Calculated properties

Calculations on hydrogen interstitial near the heterointerface of an amorphous Al2O3 film on amorphous InGaZnO4 (on the a-Al2O3 side, 5.2 Å from interface 2, bonds: 1 O at charge +1, 3 Al at charge -1) with r²SCAN (remark: one site in one model; a metastable level in HSE06; its depth differs with its charge; the same calculation in HSE06 missed its lab check) yield an ε(0/-1) − E_VBM, a-InGaZnO4 of 1.36 eV.
Calculations on O vacancy with added F near the amorphous SiO2/amorphous InGaZnO4 interface (model 2) (0.4 Å into the a-SiO2 from interface 1) with r²SCAN (remark: one site in one model; one charge is only metastable; the same calculation in HSE06 missed its lab check) yield an ε(0/-1) − E_VBM, a-InGaZnO4 of 1.71 eV.